Computed values

## Cs3Mg3Br5Cl4 (P-1)
SevenNet-0 (machine-learned potential) results
transverse elastic wave velocity in the polycrystal: 1.509 km s⁻¹
θ_D from the mean sound velocity: 158.8 K